Calculated properties

formula; space group; case; method; result
monoclinic Ca₃Mg₃In₈; C2/m, monoclinic; -; r²SCAN+SOC; N(E) within ~0.4 eV of EF 0.323 states/eV per atom
tetragonal Ti₂Rh; I4/mmm, tetragonal; point defect Nb_Ti, doped with 5.56% niobium; r²SCAN+rVV10; N(E) within ~0.4 eV of EF 0.544 states/eV per atom
trigonal Ge₇SiC₄; P3m1, trigonal; point defect Vac_C⁰ (site 1 of 4), periodic cell with 36 atoms; hybrid DFT (HSE06); N(E) within ~0.4 eV of EF 0.117 states/eV per atom
MnNi5P; P4/mmm; Pt substituting for Ni (11-fold site), 1 in 20; hybrid DFT (HSE06); "N(E) within ~0.4 eV of EF 0.289 states/eV per atom; spin polarisation in the vicinity of the Fermi level -8.15 %; net μ_spin per cell 23.81 Bohr magnetons; maximum site-projected spin moment 4.185 Bohr magnetons"